Computed values

Compound, Symmetry, System, Theory, Defect formation energy [eV]
Ga2CO, P3m1, "neutral C-site vacancy, 36-atom supercell, referenced to the pure elements", PBEsol, -0.5